DFT results

Calculations on ZnCN2 (R-3m) with DFT-PBEsol yield a mean electronic relative permittivity of 4.975, an onset of strong absorption (10 per μm) of 3.916 eV, a reflectance at 589 nm of 18.01 %, a refractive index at 589 nm of 2.474, an extinction coefficient at 589 nm of 0.000 and a refractive index at 193 nm of 1.919.
With DFT-PBEsol, we obtain for Ag$_2$AlGaS$_4$ (No. 156) (1 + 1 superlattice) (remark: doubtful) a mean electronic relative permittivity of 9.375 and a long-wavelength refractive index (mean over directions) of 3.062.
With DFT-PBEsol, we obtain for SnPbSb$_2$O$_4$ICl (No. 8) (2 + 2 superlattice) a mean electronic relative permittivity of 6.899 and a long-wavelength refractive index (mean over directions) of 2.627.
Calculations on YLuBi$_2$O$_8$ (No. 2) (2 + 2 superlattice) with DFT-PBEsol (remark: doubtful) yield a mean electronic relative permittivity of 6.838 and a long-wavelength refractive index (mean over directions) of 2.615.